With HISS, we obtain for tetragonal Sb₂CrO₂S₃ (space group No. 139) (alternating spin-up and spin-down (001) planes) a calculated E_gap of 0.00 eV.
Calculations on tetragonal CoNi₁₂Au₃ (space group No. 123) with HSE06 (remark: doubtful: the cell isn't fully relaxed) yield a calculated E_gap of 0.00 eV.